Computed values

A sheet of PtS2 was studied in rev-vdW-DF2, where its ionization energy equals 6.43 eV. Within MS2, a two-dimensional crystal of CdCl₂ (bilayer, parallel stacking, Cl over Cd) is found to have an ionization energy of 8.26 eV. A two-dimensional crystal of MoSe₂ was studied in GGA-PBEsol, where its ionization energy equals 5.34 eV. Within RPBE+D3, a two-dimensional crystal of Bi₂Te₃ (untwisted bilayer, Te over a subsurface Te site of the other layer) is found to have an ionization energy of 4.86 eV. Within DFT-LDA, a two-dimensional crystal of BP (untwisted bilayer, B facing a hollow of the other layer) (remark: doubtful) is found to have an ionization energy of 5.26 eV. A two-dimensional crystal of GaS (bilayer, parallel stacking, S over Ga) was studied in PBE+D4, where its ionization energy equals 5.97 eV. Within PBEsol+D3, a two-dimensional crystal of BiSbSeTe₂ (bilayer, one layer rotated by 180°, Te directly above Sb) is found to have an ionization energy of 4.79 eV. Within rev-vdW-DF2, a two-dimensional crystal of MoSSe (bilayer, 180° twist, S above a hollow site) (remark: doubtful) is found to have an ionization energy of 4.76 eV. A two-dimensional crystal of CrPCl (bilayer, one layer rotated by 180°, P directly above Cl) was studied in r2SCAN+rVV10 (remark: doubtful), where its ionization energy equals 6.79 eV. A two-dimensional crystal of GeBrI (bilayer, 180° twist, I on top of I) was studied in HSE (remark: doubtful), where its ionization energy equals 6.93 eV. A two-dimensional crystal of BiSbS₃ (bilayer, one layer rotated by 180°, S directly above Bi) was studied in DFT-LDA (remark: doubtful), where its ionization energy equals 5.96 eV. Within vdW-DF2, a two-dimensional crystal of ScSbSeTe₂ (bilayer, one layer rotated by 180°, Te directly above Sc) (remark: doubtful: the smearing may have much effect on the result) is found to have an ionization energy of 5.86 eV. Within PBE+D3(BJ), a two-dimensional crystal of ordered In₀.₅Ga₀.₅S₀.₅Se₀.₅ (bilayer, parallel stacking, Se over In) (remark: doubtful) is found to have an ionization energy of 6.19 eV. A two-dimensional crystal of Ge₂Sb₂S₅ was studied in DFT-LDA, where its ionization energy equals 5.72 eV. A two-dimensional crystal of CoO₂ (untwisted bilayer, O over a subsurface O site of the other layer) was studied in LDA+U, where its ionization energy equals 8.51 eV. Within HSE, a two-dimensional crystal of LaLuGeI₂ (bilayer, parallel stacking, I over Lu) (remark: doubtful: the run may have ended in a false, metastable or unconverged electronic or spin state) is found to have an ionization energy of 4.67 eV.